{"formula": "6-coordinate surface site on α-AlF3(01-12)", "case": "reaction Al* + TMEDA(g) → Al(TMEDA)* (TMEDA = tetramethylethylenediamine) at a top Al atom (originally bonded to 6 F), 1.92 nm^2 surface supercell", "xc": "r2SCAN+rVV10", "remark": "not checked against measurements", "energy change on ligand uptake [eV]": -3.01}
{"formula": "CuCl2(001)", "case": "reaction Cu* + Cl* + HNMe2(g) → Cu(NMe2)* + HCl(g) at a top Cu atom (originally bonded to 4 Cl), 1.67 nm² cell", "xc": "HSE06-D3(BJ)//r2SCAN+rVV10", "remark": "not checked against measurements; a lower magnetic state may exist", "energy change on ligand uptake [eV]": 1.01}
{"formula": "(-111) facet of HfF4", "case": "reaction Hf(hfac)* + F* + Hhfac(g) → Hf(hfac)2* + HF(g) at a top Hf atom (originally bonded to 6 F), 1.78 nm^2 surface supercell", "xc": "rev-vdW-DF2//r2SCAN+rVV10", "remark": "not checked against measurements", "energy change on ligand uptake [eV]": -0.20}
{"formula": "SrF2(111)", "case": "reaction Sr(OiPr)* + F* + iPrOH(g) → Sr(OiPr)2* + HF(g) at a top Sr atom (originally bonded to 7 F), 1.29 nm² cell", "xc": "rev-vdW-DF2//r2SCAN+rVV10", "remark": "not checked against measurements", "energy change on ligand uptake [eV]": 0.69}
{"formula": "bare MgO(100)", "case": "reaction MgCl2* + PEt3(g) → MgCl2(PEt3)* at a top Mg atom (originally bonded to 5 O), 1.41 nm² cell", "xc": "ωB97M-V//r2SCAN+rVV10", "remark": "not checked against measurements; a state may be metastable", "energy change on ligand uptake [eV]": -1.02}
{"formula": "F-covered monoclinic HfO2(-111), 18.3 F atoms/nm²", "case": "reaction Hf(OCH3)3* + F* + CH3OH(g) → Hf(OCH3)4* + HF(g) at a top Hf atom (originally bonded to 6 F; already out on the surface, 6.3 Å from its lattice site), surface: rebuilt, cell area: 1.31 nm²", "xc": "HSE06-D3(BJ)//r2SCAN+rVV10", "remark": "not checked against measurements; includes a rearrangement of the surface; the surface has many rebuilt forms, and lower ones may exist; the surface is metastable, as it has a lower form", "energy change on ligand uptake [eV]": 0.19}
{"formula": "BaF2(111)", "case": "reaction Ba(OCH3)* + F* + CH3OH(g) → Ba(OCH3)2* + HF(g) at a top Ba atom (originally bonded to 7 F), 1.48 nm² cell", "xc": "r2SCAN+rVV10", "remark": "not checked against measurements", "energy change on ligand uptake [eV]": 0.88}
{"formula": "amorphous HfOF2", "case": "reaction Hf(NH3)* + NH3(g) → Hf(NH3)2* at a top Hf atom (originally bonded to 6 F), 1.39 nm² cell", "xc": "HSE06-D3(BJ)//r2SCAN+rVV10", "remark": "not checked against measurements; a state may be metastable; one site of one small amorphous model", "energy change on ligand uptake [eV]": -1.35}
{"formula": "(110)-oriented α-PdCl2", "case": "reaction Pd(OCH3)* + Cl* + CH3OH(g) → Pd(OCH3)2* + HCl(g) at a top Pd atom (originally bonded to 4 Cl), 1.55 nm^2 surface supercell", "xc": "HSE06-D3(BJ)//r2SCAN+rVV10", "remark": "not checked against measurements", "energy change on ligand uptake [eV]": 0.90}
{"formula": "CoF2(110)", "case": "reaction Co* + F* + Hacac(g) → Co(acac)* + HF(g) at a top Co atom (originally bonded to 5 F), 1.25 nm² cell", "xc": "r2SCAN+rVV10", "remark": "not checked against measurements", "energy change on ligand uptake [eV]": -0.66}
{"formula": "amorphous ZrF4 model", "case": "reaction Zr* + F* + CH3OH(g) → Zr(OCH3)* + HF(g) at a top Zr atom (originally bonded to 6 F), 1.39 nm^2 surface supercell", "xc": "ωB97M-V//r2SCAN+rVV10", "remark": "not checked against measurements; one site of one small amorphous model", "energy change on ligand uptake [eV]": 0.02}
{"formula": "fluorinated bixbyite In2O3(111), with 3.4 F per nm²", "case": "reaction In* + N2H4(g) → In(N2H4)* at a top In atom (originally bonded to 3 O and 3 F), 1.78 nm² cell", "xc": "r2SCAN+rVV10", "remark": "not checked against measurements; a state may be metastable", "energy change on ligand uptake [eV]": -1.00}
{"formula": "pristine bixbyite Y2O3(111) surface", "case": "reaction Y(tfac)2* + Htfac(g) → Y(tfac)3* + H* (on O) (tfac = trifluoroacetylacetonate) at a top Y atom (originally bonded to 5 O), 1.94 nm^2 surface supercell", "xc": "HSE06-D3(BJ)//r2SCAN+rVV10", "remark": "not checked against measurements; a state may be metastable", "energy change on ligand uptake [eV]": -1.98}
{"formula": "bare (110) surface of rutile GeO2", "case": "reaction Ge(acac)* + Hacac(g) → Ge(acac)2* + H* (on O) at a top Ge atom (originally bonded to 5 O), 1.43 nm^2 surface supercell", "xc": "ωB97M-V//r2SCAN+rVV10", "remark": "not checked against measurements; a state may be metastable; sensitive to the slab's thickness", "energy change on ligand uptake [eV]": 0.03}
{"formula": "YF3(010) with an extra YF3 formula unit", "case": "reaction Y(CH3)* + F* + CH4(g) → Y(CH3)2* + HF(g) at the added Y atom (originally bonded to 6 F), 1.66 nm^2 surface supercell", "xc": "ωB97M-V//r2SCAN+rVV10", "remark": "not checked against measurements", "energy change on ligand uptake [eV]": 3.00}
{"formula": "clean α-Al2O3(0001)", "case": "reaction AlCl3(PEt3)* + PEt3(g) → AlCl3(PEt3)2* at a top Al atom (originally bonded to 3 O), 1.37 nm^2 surface supercell", "xc": "RPBE//r2SCAN+rVV10", "remark": "not checked against measurements; a state may be metastable; crowded by its periodic images", "energy change on ligand uptake [eV]": 0.78}
{"formula": "FeCl2(10-14)", "case": "reaction Fe(hfac)* + Cl* + Hhfac(g) → Fe(hfac)2* + HCl(g) at a top Fe atom (originally bonded to 5 Cl), 1.50 nm² cell", "xc": "rev-vdW-DF2//r2SCAN+rVV10", "remark": "not checked against measurements; its electronic state is in doubt", "energy change on ligand uptake [eV]": 0.13}
{"formula": "W(110) with one atom added on the surface", "case": "reaction W(CO)3* + CO(g) → W(CO)4* at the added W atom (originally bonded to 4 W), 1.77 nm^2 surface supercell", "xc": "rev-vdW-DF2//r2SCAN+rVV10", "remark": "not checked against measurements; a state may be metastable", "energy change on ligand uptake [eV]": -1.66}
{"formula": "SnF4(001)", "case": "reaction Sn(NH2)* + F* + NH3(g) → Sn(NH2)2* + HF(g) at a top Sn atom (originally bonded to 6 F), 1.65 nm² cell", "xc": "r2SCAN+rVV10", "remark": "not checked against measurements", "energy change on ligand uptake [eV]": 0.14}
{"formula": "5-fold site on the GaF3(01-12) surface", "case": "reaction Ga(C2H5)2* + F* + Zn(C2H5)2(g) → Ga(C2H5)3* + ZnF(C2H5)(g) at a top Ga atom (originally bonded to 5 F), 2.01 nm^2 surface supercell", "xc": "HSE06-D3(BJ)//r2SCAN+rVV10", "remark": "not checked against measurements; a state may be metastable", "energy change on ligand uptake [eV]": 0.41}
{"formula": "β-Si3N4(0001) (θ_F = 6.0 nm⁻², θ_NH = 6.0 nm⁻²)", "case": "reaction Si* + F* + Hdmae(g) → Si(dmae)* + HF(g) (dmae = 2-dimethylaminoethoxide) at a top Si atom (originally bonded to 3 N and 1 F), 1.50 nm^2 surface supercell", "xc": "HSE06-D3(BJ)//r2SCAN+rVV10", "remark": "not checked against measurements", "energy change on ligand uptake [eV]": 0.01}
{"formula": "clean α-Fe2O3(01-12)", "case": "reaction Fe(hfac)* + Hhfac(g) → Fe(hfac)2* + H* (on O) at a top Fe atom (originally bonded to 5 O), 1.35 nm^2 surface supercell", "xc": "rev-vdW-DF2//r2SCAN+rVV10", "remark": "not checked against measurements; a state may be metastable; crowded by its periodic images", "energy change on ligand uptake [eV]": -0.51}
{"formula": "CuCl(110)", "case": "reaction Cu* + Cl* + HNMe2(g) → Cu(NMe2)* + HCl(g) at a top Cu atom (originally bonded to 3 Cl), 1.60 nm² cell", "xc": "HSE06-D3(BJ)//r2SCAN+rVV10", "remark": "not checked against measurements; the whole slab distorted, so it may not be the real surface", "energy change on ligand uptake [eV]": 1.15}
{"formula": "CaF2(111)", "case": "reaction Ca* + PMe3(g) → Ca(PMe3)* at a top Ca atom (originally bonded to 7 F), 1.52 nm² cell", "xc": "ωB97M-V//r2SCAN+rVV10", "remark": "not checked against measurements", "energy change on ligand uptake [eV]": -0.58}
{"formula": "ZnF2(110) with an extra ZnF2 formula unit", "case": "reaction Zn* + F* + HCOOH(g) → Zn(HCOO)* + HF(g) at the added Zn atom (originally bonded to 5 F), 1.65 nm^2 surface supercell", "xc": "rev-vdW-DF2//r2SCAN+rVV10", "remark": "not checked against measurements", "energy change on ligand uptake [eV]": -0.58}
{"formula": "AlN(0001) with 0.75 ML F (relative to top-layer Al)", "case": "reaction Al(OCH3)* + F* + CH3OH(g) → Al(OCH3)2* + HF(g) at a top Al atom (originally bonded to 3 N and 3 F), 1.33 nm^2 surface supercell", "xc": "RPBE//r2SCAN+rVV10", "remark": "not checked against measurements; a state may be metastable; the polar slab has an unscreened field", "energy change on ligand uptake [eV]": 0.34}
{"formula": "(111) facet of CdF2", "case": "reaction Cd* + TMEDA(g) → Cd(TMEDA)* (TMEDA = tetramethylethylenediamine) at a top Cd atom (originally bonded to 7 F), 1.50 nm^2 surface supercell", "xc": "HSE06-D3(BJ)//r2SCAN+rVV10", "remark": "not checked against measurements", "energy change on ligand uptake [eV]": -1.38}
{"formula": "rutile SnO2(110) fluorinated to a coverage of 9.3 F atoms/nm²", "case": "reaction Sn(tfac)3* + F* + Htfac(g) → Sn(tfac)4* + HF(g) (tfac = trifluoroacetylacetonate) at a top Sn atom (originally bonded to 5 O and 1 F), 1.29 nm^2 surface supercell", "xc": "rev-vdW-DF2//r2SCAN+rVV10", "remark": "not checked against measurements; a state may be metastable; crowded by its periodic images; sensitive to the slab's thickness; the last uptake includes an O atom's return to its site", "energy change on ligand uptake [eV]": 0.98}
{"formula": "(100) facet of LiF", "case": "reaction Li* + F* + H2O(g) → Li(OH)* + HF(g) at a top Li atom (originally bonded to 5 F), 1.18 nm^2 surface supercell", "xc": "r2SCAN+rVV10", "remark": "not checked against measurements", "energy change on ligand uptake [eV]": 1.01}
{"formula": "(01-12) facet of InF3", "case": "reaction In(dmae)2* + F* + Hdmae(g) → In(dmae)3* + HF(g) (dmae = 2-dimethylaminoethoxide) at a top In atom (originally bonded to 6 F), 1.17 nm^2 surface supercell", "xc": "r2SCAN+rVV10", "remark": "not checked against measurements; crowded by its periodic images", "energy change on ligand uptake [eV]": 0.35}
{"formula": "amorphous SiO2 (1.4 free OH per nm²)", "case": "reaction Si(tfac)* + Htfac(g) → Si(tfac)2* + H* (on O) (tfac = trifluoroacetylacetonate) at a top Si atom (originally bonded to 4 O), 1.45 nm^2 surface supercell", "xc": "RPBE//r2SCAN+rVV10", "remark": "not checked against measurements; a state may be metastable; another Si also takes a fifth neighbour, which the equation doesn't show; one patch of a glass that a learned potential made; the site is in a strained three-membered ring; the surface is metastable, as it has a lower form", "energy change on ligand uptake [eV]": 0.49}
{"formula": "(10-10) facet of LaCl3", "case": "reaction La(acnac)* + Cl* + Hacnac(g) → La(acnac)2* + HCl(g) (acnac = 4-iminopent-2-en-2-olate) at a top La atom (originally bonded to 8 Cl), 1.96 nm^2 surface supercell", "xc": "rev-vdW-DF2//r2SCAN+rVV10", "remark": "not checked against measurements", "energy change on ligand uptake [eV]": 0.06}